Simulation summary

When the Ge/Ga0.875In0.125As interface (substrate: Ge(110)) is calculated with HSE06 + spin-orbit coupling, the hole barrier from Ge into Ga0.875In0.125As is 0.498 eV, the computed energy gap of Ge is 0.716 eV and the computed energy gap of Ga0.875In0.125As is 1.11 eV.
When β-Al1.5In0.25Ga0.25O3/β-AlIn0.5Ga0.5O3 on β-Al0.75Ga1.25O3(010) is calculated with a dielectric-dependent hybrid + spin-orbit coupling, the electron barrier from β-Al1.5In0.25Ga0.25O3 into β-AlIn0.5Ga0.5O3 is -1.04 eV, the computed energy gap of β-Al1.5In0.25Ga0.25O3 is 6.35 eV and the computed energy gap of β-AlIn0.5Ga0.5O3 is 5.19 eV.
When the Li2Te(111)/Ge(110) heterointerface, lattice match 2 is calculated with r2SCAN+rVV10 with HSE06 band edges, the hole barrier from Li2Te into Ge is -1.02 eV and the electron barrier from Ge into Li2Te is 1.23 eV.
We ran r2SCAN+rVV10 on TiSi2(021) (Cmcm) on YAlO3(001) and found that its shortest interatomic distance across the interface is 1.73 Å and its dipole-induced potential shift at the interface is 1.23 eV.
We ran r2SCAN+rVV10 on LaSb5O12(10-14) on BaSnO3(110) and found that its W_sep is 1.25 J/m², its shortest interatomic distance across the interface is 1.96 Å and its dipole-induced potential shift at the interface is 0.823 eV.
When the hexagonal CdSe(10-10)/tetragonal ZrO2(101) heterointerface, lattice match 3 is calculated with r2SCAN+rVV10 with HSE06 band edges, the hole barrier from CdSe into ZrO2 is 2.53 eV and the electron barrier from ZrO2 into CdSe is -1.71 eV.
We ran r2SCAN+rVV10 on BiTaO4(010) on monoclinic HfZrO4(10-2) [ferroelectric hafnia (210)] and found that its W_sep is 1.36 J/m², its shortest interatomic distance across the interface is 2.05 Å and its dipole-induced potential shift at the interface is -1.21 eV.
When rhombohedral InSe(0001) on Mg3Sb2(10-11) is calculated with r2SCAN+rVV10, the W_sep is 0.288 J/m², the shortest interatomic distance across the interface is 2.88 Å and the dipole-induced potential shift at the interface is 0.203 eV.
When Nb2Se9(001) on InP(100) is calculated with r2SCAN+rVV10, the shortest interatomic distance across the interface is 2.31 Å.
When the interface of GaN with AlN is measured, the valence band offset is 0.57 eV (GaN's edge is the higher, film, AlN/GaN growth order, on SiC or Al2O3, in situ XPS). When the GaN/AlN interface (substrate: Al0.625Ga0.375N(10−10)) is calculated with HSE06 + spin-orbit coupling (remark: this method failed a lab check: barrier for holes), the hole barrier from GaN into AlN is 0.916 eV.
When In0.25Ga0.75As/In0.25Al0.75As0.4375P0.5625 on In0.125Al0.875As(001) is calculated with HSE06 + spin-orbit coupling, the electron barrier from In0.25Ga0.75As into In0.25Al0.75As0.4375P0.5625 is 0.367 eV, the hole barrier from In0.25Ga0.75As into In0.25Al0.75As0.4375P0.5625 is 0.642 eV, the computed energy gap of In0.25Ga0.75As is 0.908 eV and the computed energy gap of In0.25Al0.75As0.4375P0.5625 is 1.92 eV.
When the YAs/AlGaAs2(001) interface is calculated with r2SCAN with HSE06 band edges (remark: this method failed a lab check: a barrier's change between two contacts on one III–V crystal; this method failed a lab check: a barrier's change between two nitrides or other such compounds on Si or Ge), the ΦBn is 1.39 eV and the ΦBp is 0.352 eV.
We ran r2SCAN+rVV10 with HSE06 band edges on the MgSiAs2(101)/MnO(100) heterointerface and found that its hole barrier from MgSiAs2 into MnO is 0.410 eV and its electron barrier from MnO into MgSiAs2 is -0.843 eV.
We ran r2SCAN+rVV10 on GeAsSe(001) on RhF3(01-12) and found that its W_sep is 0.628 J/m², its shortest interatomic distance across the interface is 2.48 Å and its dipole-induced potential shift at the interface is -2.33 eV.
We ran r2SCAN+rVV10 on TiSe2(0001) on LaYO3(110) (remark: this method failed a lab check: work of separation) and found that its W_sep is 0.362 J/m².
When tetragonal YSi2(001) on Sr2Sn(001) is calculated with r2SCAN+rVV10 (remark: this method failed a lab check: work of separation), the W_sep is 1.26 J/m².
We ran r²SCAN on orthorhombic LaInO3 [Pnma, orthorhombic] and found that its r²SCAN adhesion energy per unit area on silver (001) is 0.65 J/m².
We ran r2SCAN+rVV10 on Fm-3m NbN(100) on Fm-3m LiI(100) (remark: this method failed a lab check: work of separation) and found that its W_sep is 0.520 J/m².
When TaRu(110)/AgGaS2(110) is calculated with r2SCAN+rVV10 with HSE06 band edges (remark: this method failed a lab check: a barrier's change between two metals on one substrate), the ΦBn is 0.389 eV and the ΦBp is 1.88 eV.
When the In0.25Al0.375Ga0.375N/GaN interface (substrate: GaN(10−10)) is calculated with HSE06 + spin-orbit coupling, the electron barrier from In0.25Al0.375Ga0.375N into GaN is 0.257 eV, the computed energy gap of In0.25Al0.375Ga0.375N is 2.95 eV and the computed energy gap of GaN is 3.22 eV.
When Fe3Al(100)/BiS2(10-1) is calculated with r2SCAN+rVV10 with HSE06 band edges (remark: this method failed a lab check: a barrier's change between two metals on one substrate), the ΦBn is 0.624 eV and the ΦBp is 0.802 eV.
When Fm-3m Ag(111) on Pmc21 ScAlN2(110) [wurtzite (10-10)], fit 4 is calculated with r2SCAN+rVV10, the shortest interatomic distance across the interface is 2.27 Å and the dipole-induced potential shift at the interface is 1.34 eV.
We ran r2SCAN+rVV10 on Ag(110) on CoAl(110) and found that its W_sep is 2.75 J/m², its shortest interatomic distance across the interface is 2.64 Å and its contact potential difference Φ(Ag) − Φ(CoAl) is -0.684 eV.
When Pm-3m RuAl(100) on F-43m GaN(100) is calculated with r2SCAN+rVV10, the shortest interatomic distance across the interface is 1.93 Å and the dipole-induced potential shift at the interface is -2.83 eV.